Simulation summary

orthorhombic Tl2AuNbO4 [Amm2]
functional: r²SCAN
enthalpy of formation: -1.6 eV per atom